Computed values

tetragonal LaZnAl₂Ge in I4mm, No. 107 by PET-OMAD-S (machine-learned potential) → modulus of rigidity (Hill average) 24.68 GPa, isotropic Young's modulus in the Voigt–Reuss–Hill (VRH) scheme 66.44 GPa, elastic modulus C11 98.55 GPa, elastic modulus C12 70.24 GPa, elastic modulus C13 50.10 GPa, elastic modulus C33 110.3 GPa
trigonal VTaCSe₂ in P3m1, No. 156 by r2SCAN+D3(BJ) → E_form -0.83 eV per atom
orthorhombic K₈NaLi₃Sb₄ in Imm2, No. 44 by PBEsol → calculated lowest direct bandgap 0.549 eV
trigonal TiCuB in P-3m1, No. 164, +3% biaxial strain in the (0001) plane by LDA → calculated band gap E_g 0.00 eV